Relaxed structures from a DFT study of an ordered monolayer of the phosphonic acid C10H6F17O3P (R-PO(OH)2 → RPO3H* + ½ H2, R = 1H,1H,2H,2H-perfluorodecyl) on bare Ta(110)

They can include metastable forms, forms that only their symmetry keeps from distorting, and reference structures, such as a clean host or a free molecule. Many lattices were held, and may come from another functional. Learned potentials proposed many of the starting structures, and made any amorphous part.

A slab (10 C, 17 F, 5 H, 3 O, 1 P and 16 Ta atoms), relaxed in rev-vdW-DF2 with the first 8 atoms held:
52
Lattice="5.7048 0 0 -1.9016 5.3786 0 0 0 42" pbc="T T F"
Ta 0.951 1.345 1
Ta 3.803 1.345 1
Ta 0 4.034 1
Ta 2.852 4.034 1
Ta 0 0 3.329
Ta 2.852 0 3.329
Ta -0.951 2.689 3.329
Ta 1.902 2.689 3.329
Ta 3.803 1.344 5.593
Ta 2.852 4.035 5.628
Ta 0.952 1.346 5.687
Ta 0 4.038 5.695
Ta 2.928 0.176 7.945
Ta 4.683 2.521 7.928
Ta 1.921 2.841 7.972
Ta 3.787 5.233 7.973
O 0.365 2.799 9.741
O -0.385 5.287 9.727
P -0.089 4.026 10.562
H 3.369 3.409 10.827
C 4.171 3.619 11.56
O 1.05 4.476 11.586
H 4.604 1.518 11.964
H 3.918 4.546 12.102
H 1.387 3.783 12.19
C 4.38 2.445 12.521
F 2.15 1.568 12.58
H -0.5 2.637 13.229
C 3.122 2.194 13.334
F 2.536 3.4 13.722
F 4.256 0.397 14.423
F -0.285 5.203 14.56
C 3.382 1.42 14.663
C 2.107 0.829 15.355
F 1.171 1.821 15.417
F 3.996 2.312 15.5
F 1.032 4.376 16.601
C 2.344 0.213 16.791
F 3.963 4.655 16.915
F 3.189 1.002 17.513
C 1.032 0.042 17.638
F 0.481 1.272 17.836
F 0.153 3.684 18.957
F 3.206 3.271 19.081
C -0.652 4.779 19.06
F 2.831 5.365 19.726
F 1.868 0.328 19.849
C 3.725 4.334 19.76
C 3.878 3.902 21.256
F -0.896 2.93 21.385
F 2.685 3.424 21.678
F -1.48 4.95 22.029
